Calculated properties

DFT (r2SCAN) predicts that the Mo1 Si6 Ti2(001) surface (space group C222) (12.9 Å slab) has an average nearest-neighbour interatomic distance of 2.543 Å, a geometric slab thickness excluding atomic radii of 10.91 Å and a min. internuclear distance of 2.520 Å.